With HLE16, we obtain for Y₂Cl₂I₃Br in P1, triclinic (remark: doubtful) a hole conductivity effective mass (directional harmonic mean) of 2.127 mₑ.

With N12, we obtain for RbGeH₃ in P2₁/m, monoclinic a hole conductivity effective mass (directional harmonic mean) of 1.048 mₑ, a G_Hill of 7.01 GPa, a Young's modulus (Voigt–Reuss–Hill average) of 16.86 GPa, a highest Γ-point phonon frequency of the simulation cell of 1790 cm-1, a Poisson's ratio (Voigt–Reuss–Hill average) of 0.203 and a longitudinal sound velocity vl (polycrystalline) of 2.583 km/s.